## tetragonal SrTiO3 (I4/mcm), Al on Ti's site, charge +1, spin 1, about C1 symmetry, nucleus: O with 1 Al at 1.89 Å, 1 Ti at 1.95 Å and 3 Sr at 2.77 to 2.82 Å, 2.61 Å from the atom with the most spin
hybrid DFT (HSE06) results
remark: some of the distortion may be the host's own
¹⁷O principal hyperfine coupling constant (smallest in magnitude): 0.98 MHz
¹⁷O principal hyperfine coupling constant (middle by magnitude): -15.0 MHz
¹⁷O principal hyperfine coupling constant (largest in magnitude): -17.6 MHz
A_iso^core(¹⁷O): 9.77 MHz

## a free-standing (001) film of 6 cation layers cut from polar orthorhombic (Pca21) HfO2, polar axis c, with 2 × (F⁻ added on the positive face and O replaced by F on the negative face) per 26 Å² cell, faces named by its polarization as cut
r2SCAN on r2SCAN+rVV10 geometries results
remark: not checked against measurements
parent-crystal ΔE vs. bulk monoclinic (P21/c): 61.7 meV per cation

## fluorite-type CoSi2 (Fm-3m), Cd on Co's site
DFT (PBEsol) results
remark: not checked against measurements
Ω_rel: 15.5 Å^3
slope of the defect formation energy versus biaxial strain in the (001) plane (tensile positive): -147 meV/%
slope of defect formation energy vs. axial tensile strain, uniaxial stress in the [100] direction: -46 meV/%

## bare Cu(111), reaction Ru(EtCp)2 → Ru(EtCp)* + EtCp* (Ru(EtCp)2 = bis(ethylcyclopentadienyl)ruthenium), 0.88 nm² cell
r2SCAN+rVV10 results
remark: not checked against measurements
ΔE, separated reactants → adsorbed products: -0.80 eV

## InGaZnO4 in a low-density amorphous state at 5.24 g/cm³, O atom (bonded to 2 In, 1 Ga and 1 Zn; to 1 In, 1 Ga and 2 Zn without the defect; 2.50 Å from the defect) at an O vacancy holding one H (charge +1; as H on metal; the missing O was bonded to 2 In and 1 Zn; nearest metals In at 2.0 Å, In at 2.1 Å, Zn at 2.2 Å, Zn at 3.1 Å and Ga at 3.2 Å)
LAK on r2SCAN geometries results
remark: such values missed their lab check; a learned potential made the glass
¹⁷O NMR quadrupolar coupling parameter C_Q: -3.43 MHz

## gaseous Mg(iPr-amd)2, name: bis(N,N'-diisopropylacetamidinato)magnesium
PBE0-D3(BJ)//ωB97X-D3(BJ) results
remark: not checked against measurements
ionisation energy (vertical): 6.63 eV
ionization energy (adiabatic): 6.62 eV

## cubic Ta (Im-3m, #229), off-center substitutional Ar at the Ta site
DFT (r2SCAN) results
relaxation volume V_rel calculated with a supercell of 216 lattice sites: 4.9 Å^3
distance from the point-defect atom to the closest tantalum atom: 2.65 Å
Ar defect-atom offset from the site center, Δr: 0.66 Å
Bader charge of the Ar defect atom: -0.36 e

## clean Si(100)-p(2×2) with buckled dimers, Al atom (in C4H10Al; bonded to 2 C, and to 2 Si of the surface) of reacted AlEt3 (split into C4H10Al (on Si) and C2H5 (on Si)), θ = 0.85 nm⁻²
PBEsol ΔSCF on r2SCAN+rVV10 geometries results
remark: not checked against measurements; other products may be lower
Al 2p3/2 core-level shift relative to Al bonded to 3 C in gas-phase AlEt3: -1.73 eV

## product-side complex on the gas-phase abstraction pathway from RuOF4 + H to RuOF3 + HF, spin-1/2 state
r2SCAN-D4//ωB97X-D3(BJ) results
remark: not checked against measurements
ΔH_298 with respect to the isolated reactants: -273.9 kJ mol⁻¹

## organosilicate glass (SiCOH) with CH2 as a quarter of its bridges (modelled as Si32C16O48H32), one CH4 molecule, at one cell's bottleneck, in a ring of 8 Si, 3 C and 5 O atoms, centred 1.76 Å from the nearest atom of the undisturbed glass, closest contact H to H 1.90 Å
rev-vdW-DF2 on r2SCAN+rVV10 geometries results
remark: not checked against measurements; the glass is a bond-switching model
E_a for permeation (highest transition state on the easiest route through the glass vs. the free gas): 0.85 eV
energy barrier for diffusion along the easiest path through the glass (highest point minus lowest-energy site): 1.17 eV

## loss of one H atom from adsorbed CH3N(CH2)CH2CH2N(CH3)CH3 to the Co/Si-terminated CoSi(100) surface, leaving CH3N(CH2)CH2CHN(CH3)CH3* and H*
optB88-vdW//rev-vdW-DF2 results
remark: not checked against measurements
reaction energy at infinite separation of the adsorbed species: 0.22 eV

## clean Al(100) surface after uptake of 18.9 F atoms/nm², 1.27 nm^2 surface supercell
r2SCAN+rVV10 results
remark: a rebuilt layer, which a real surface needn't reach; from a provisional projection
mean ICOHP in the starting surface of the aluminum–aluminum back bonds that remain intact, surface Al subsequently bonded to 1 added F: -2.00 eV
final-state average ICOHP of the unbroken back bonds to Al of surface Al atoms having 1 added F neighbors: -2.17 eV

## Br–Bi pair (neutral atoms, isolated), unrestricted formalism, lowest electronic state obtained
scalar-relativistic r2SCAN results
number of spin-up minus spin-down electrons with the atoms 2.4 Å apart: 2

## peroxy linkage formed by self-trapped holes (charge state +2) in an amorphous oxide of Ga and Zn in the atomic ratio 1:1, within a few angstroms of a valence-band-edge oxygen atom, originally with zinc neighbors at 1.90, 1.91 and 1.93 Å, Fermi energy at the conduction band edge, with respect to the perfect film
hybrid DFT (HSE06) results
remark: a learned potential made the glass; not checked against measurements, and a related check on crystals missed; one site in one model
defect formation energy E^f[X^q] for q = +2: 4.43 eV

## reaction of adsorbed Zn(C2H5) with adsorbed RhCl3 to form adsorbed Zn(C2H5)Cl and RhCl2 on Rh(111)
harmonic transition-state theory on optB88-vdW//rev-vdW-DF2 results
remark: the same calculation in rev-vdW-DF2 missed its lab check on barriers; only an estimate, as no saddle converged; a reactant or product has no intact minimum
log10 of the forward rate coefficient in s⁻¹ per surface site at 200 °C, for unit coverages of the reactants: 12.2
log10 of the forward rate coefficient in s⁻¹ per surface site at 300 °C, for unit coverages of the reactants: 12.2
log10 of the forward rate coefficient in s⁻¹ per surface site at 400 °C, for unit coverages of the reactants: 12.2

## rutile-based superlattice of TiO2 and SiO2 layered parallel to the (100) plane, alternating 3 and 1 cation planes, zero stress, space group P2/m, ideal rutile axes
PBEsol on r2SCAN+rVV10 geometries results
remark: this method missed its lab check
ε_∞,aa: 6.13
high-frequency relative permittivity ε_∞ in the b direction: 6.15
ε_∞ along c: 7.77

## the gas-phase dissociative electron attachment e⁻ + CH2F → CH2⁻ + F
CCSD(T)//ωB97X-D3(BJ) results
remark: not checked against measurements
thermochemical threshold at 0 K: 4.45 eV

## 3C-SiC, aluminum at the carbon position (Al_C), 1 × 10^20 defects per cm^3, each with charge +1 and 2 unpaired electrons, no phonon scattering by free carriers
HSE06 (partly with r2SCAN force constants) + T-matrix and Boltzmann transport results
remark: the same calculation in r2SCAN missed its lab check on dopants that give free carriers; leaves out scattering by the defect's spin or reorientation; rough, as its electronic state depends on the k-points
mode-averaged phonon scattering rate at 2 THz due solely to defect-induced mass disorder: 0.019 ns⁻¹
mode-averaged phonon scattering rate at 3 THz due solely to defect-induced mass disorder: 0.11 ns⁻¹
mode-averaged phonon scattering rate at 4 THz due solely to defect-induced mass disorder: 0.38 ns⁻¹
mode-averaged phonon scattering rate at 6 THz due solely to defect-induced mass disorder: 2.8 ns⁻¹
mode-averaged phonon scattering rate at 8 THz due solely to defect-induced mass disorder: 15 ns⁻¹
mode-averaged phonon scattering rate at 12 THz due solely to defect-induced mass disorder: 11 ns⁻¹

## orthorhombic TiSi2 (Cmcm, #63), randomly located titanium vacancy defects (V_Ti), 9% of Ti sites, equivalent to 3.0 per 100 total lattice sites
r2SCAN on PBEsol geometries results
N(E_F): 0.25 states/(eV atom)

## cubic AlRh (Pm-3m, #221), freestanding [111]-oriented nanowire, 1.33 nm in diameter,, 54 atoms per unit cell, composition Al27Rh27
PBEsol on rescaled r2SCAN geometries results
remark: not checked against measurements
energy per atom relative to the bulk crystal at 0 K: 0.589 eV/atom
excess energy per unit nominal surface area at 0 K: 2.38 J/m^2

## tetragonal Zn2CaGe2 (I4/mmm, #139), structure optimized with r2SCAN
LAK results
mean Fermi velocity v_F: 7.91 ×10⁵ m/s

## interfacial Si dangling bond with two Si and one O neighbours at SiO2 on Si0.75Ge0.25(001) coherently strained to Si, 0.7 Å into the Si0.75Ge0.25 from interface 2, total charge +1, reaction: among the atoms of Si-H + H on an anion, a step that breaks O-H and forms H-H
hybrid DFT (HSE06) results
remark: one path at one site in one model; a more direct path may be much lower; the H2 is bound to the site; this method missed its lab check
E_a,fwd: 0.21 eV
reverse reaction barrier: 0.06 eV

## L12 Cu3Pt
RPBE + Boltzmann transport results
remark: the same calculation in r2SCAN missed its lab check
phonon-limited electrical resistivity at 295 K: 3.56 μΩ·cm
phonon-limited electrical resistivity at 373 K: 4.51 μΩ·cm
phonon-limited electrical resistivity at 673 K: 8.10 μΩ·cm

## a-Si2N2O with mixed termination (1.7 NH2 + 3.4 OH + 3.4 NH per nm²), aniline adsorbed, simulation cell cross-section 1.18 nm²
r2SCAN+rVV10 results
remark: one patch of a glass that a learned potential made; the slab has a lower form
adsorption-induced dipole moment per cell, positive if its positive end points away from the surface: -0.09 e Å
ZPE correction to E_ads: 0.04 eV
harmonic adsorption entropy at 250 °C and 1 bar: -173 J/(mol K)

## C interstitial solute at the 70° (10 -6 -4 1)/(8 -6 -2 -9) asymmetric GB in hcp-Ru, site ranked 2 of 94 by stability with a machine-learned interatomic potential (1 = most stable), 0.99 solute atoms/nm²
RPBE results
remark: not checked against measurements
segregation energy, E_seg = E(segregated) − E(most stable site in bulk Ru): -1.52 eV

## amorphous multicomponent oxide with In, Ga and Zn cations in a mole ratio of 1:1:4, H atom (neighbours Zn at 1.65 Å (which has 3 O), Zn at 1.87 Å (4 O); nearest O at 2.53 and 2.72 Å) at interstitial H (charge -1; as H on metal; nearest metals Zn at 1.6 Å, Zn at 1.9 Å, Zn at 2.6 Å, Zn at 2.8 Å and Zn at 2.9 Å)
DFT (r2SCAN) results
remark: such values missed their lab check, which had only other elements; a learned potential made the glass; usually not the lowest form at this charge; includes a lasting rearrangement of the glass
²H NMR quadrupolar coupling parameter C_Q: 0.055 MHz
electric-field-gradient (EFG) asymmetry η: 0.27

## free-standing (110) film of 3 cation layers cut from zinc blende (F-43m) AlN, bare slab, Miller indices for a 4.4 × 4.4 × 4.4 Å cell
r2SCAN+rVV10 results
remark: not checked against measurements; the k-mesh can miss a band edge
electron affinity E_vac − E_C (bulk E_C, avg. of both faces): 2.40 eV

## α-cristobalite SiO2(101) with single silanols (one OH per surface Si) at 4.9 per nm², reaction O-Sn(NMe2)3* + NH2 → O-Sn(NMe2)2(NMeCH2)* + NH3 (hydrogen abstraction by a radical; following O-H* + Sn(NMe2)4 → O-Sn(NMe2)3* + HNMe2; the grafted Sn is bonded to one O of the surface), periodic surface cell, 1.63 nm²
transition-state theory on ωB97M-V//r2SCAN+rVV10 with a CCSD(T) cluster correction results
remark: not checked against measurements; a lower path may exist; depends on whether the radical takes a hydrogen bond
log10 of the gas-surface reaction rate in s⁻¹ per free site at a reactant gas pressure of 1 Torr and 100 °C: 0.8
log10 of the gas-surface reaction rate in s⁻¹ per free site at a reactant gas pressure of 1 Torr and 200 °C: 1.3
log10 of the gas-surface reaction rate in s⁻¹ per free site at a reactant gas pressure of 1 Torr and 300 °C: 1.6
log10 of the gas-surface reaction rate in s⁻¹ per free site at a reactant gas pressure of 1 Torr and 400 °C: 1.9

## zinc-blende Al0.75Sc0.25N co-doped with 2.08% Zn on the cation sublattice and 2.08% O on the anion sublattice, stress-free, Al35Sc12ZnN47O SQS supercell, one configuration
r2SCAN+rVV10 results
effective coordination number (ECN) of Al: 4.0
mean bond distance of Al to its bonded neighbours: 1.906 Å
effective coordination number (ECN) of Sc: 4.0
mean bond distance of Sc to its bonded neighbours: 2.062 Å
effective coordination number (ECN) of Zn: 3.8
mean bond distance of Zn to its bonded neighbours: 2.012 Å

## a (111) superlattice of perovskite SrTiO3 and SrHfO3, 3 and 1 cation planes in turn, stress-free, space group P-1
DD-PBE0 on r2SCAN+rVV10 geometries results
remark: not checked against measurements
computed band-gap energy: 3.86 eV

## SiO2 on Si(001), Si dangling bond (backed by three Si, a model of the Pb1 centre) near the interface, 0.6 Å into the Si from interface 2, total charge 0, reaction: Si-H + NH3 → Si-NH2 + H2
DFT (r2SCAN) results
remark: one path at one site in one model; an end point may not be fully relaxed; not checked against measurements
final-state energy relative to the isolated neutral passivated site and gas-phase NH3: 0.18 eV

## amorphous In-Ga-Zn oxide (In:Ga:Zn = 4:1:1), Zn atom (neighbours O at 1.90, 1.97 and 2.01 Å; H at 1.65 Å; nearest metal Ga at 2.89 Å; 1.65 Å from the defect) at interstitial H (charge -1; as H on metal; nearest metals Zn at 1.7 Å, Ga at 1.7 Å, Zn at 2.3 Å, Zn at 2.7 Å and Ga at 3.1 Å)
HSE06 on r2SCAN geometries results
remark: such values missed their lab check; a learned potential made the glass; usually not the lowest form at this charge
C_Q(⁶⁷Zn): -18.8 MHz
electric-field-gradient (EFG) asymmetry η: 0.72